First-principles data

compound  system  functional  result
gaseous Sn(dmamp)2⁺  doublet, cation of: bis(1-dimethylamino-2-methyl-2-propoxo)tin  ωB97X-D3(BJ)  Hirshfeld atomic charge of Sn 0.56 e; Hirshfeld charge on each 1-dimethylamino-2-methyl-2-propoxo ligand 0.22 e; Hirshfeld atomic spin population of tin 0.55; Hirshfeld spin population on each 1-dimethylamino-2-methyl-2-propoxo ligand 0.22
gaseous SnCl4(PMe3)  name: tetrachloro(trimethylphosphine)tin  ωB97X-D3(BJ)  Hirshfeld atomic charge of Sn 0.45 e; minimum Hirshfeld charge on a single Cl atom -0.22 e; highest q_Hirshfeld among the Cl atoms -0.21 e; Hirshfeld charge on the trimethylphosphine ligand 0.41 e
gaseous SnCl3(NHtBu)⁻  doublet, anion of: (tert-butylamido)trichlorotin  ωB97X-D3(BJ)  Hirshfeld atomic charge of Sn 0.39 e; minimum Hirshfeld charge on a single Cl atom -0.39 e; highest q_Hirshfeld among the Cl atoms -0.32 e; Hirshfeld charge on the tert-butylamido ligand -0.32 e; Hirshfeld atomic spin population of tin 0.46; minimum Cl atomic spin population (Hirshfeld) 0.10
gaseous SnFI3⁺  doublet, cation of: fluorotriiodotin  ωB97X-D3(BJ)  Hirshfeld atomic charge of Sn 0.55 e; Hirshfeld atomic charge of F -0.23 e; minimum Hirshfeld charge on a single I atom 0.17 e; highest q_Hirshfeld among the I atoms 0.26 e; Hirshfeld atomic spin population of tin 0.01; Hirshfeld atomic spin population of fluorine 0.00